Simulation summary

Pt2La3Si3(130) surface in Cmcm, no. 63 / r2SCAN / work function 3.2 eV
Sc5GeAs2 in Pnma, no. 62 / r2SCAN+rVV10 / elongation of the Wulff polyhedron 1.01 / degree of flatness of the equilibrium particle shape 1.06 / largest {hkl} Wulff area fraction 14 % / weighted surface energy of the Wulff shape 1.423 J/m² / formation energy of a 5 nm nanoparticle -0.909 eV/atom / sphericity Ψ of the equilibrium particle shape 0.97